Computed values

| Compound | Space group | Method | Formation energy [eV per atom] |
|---|---|---|---|
| Lu4Se3S | R-3m | r²SCAN | -1.8 |
| ZrTiN2 | R-3m | r²SCAN | -1.9 |